First-principles data

According to rev-vdW-DF2, a neutral tellurium monovacancy (next to 3 Nb) in niobium tungsten telluride (NbWTe4) in No. 187 (24-atom simulation cell) has a density of states within about 0.4 eV of the Fermi level of 0.276 states/eV per atom.
According to PBEsol, the (010) face of indium gallium aluminum arsenide (InGa2Al3As6) in No. 8 (18.3 Å thick film) has a mean distance to the nearest neighbour of 2.464 Å, a distance between the film's outermost nuclei of 17.07 Å and a shortest distance between two atoms of 2.423 Å.
At the optB88-vdW level, the (001) surface of ScAg2 in I4/mmm (4.5 Å film) shows a calculated band gap of 0.0 eV.
At the PBEsol level, Al2B3N5 in No. 44 shows a mean electronic relative permittivity of 4.832 and a long-wavelength refractive index (mean over directions) of 2.198.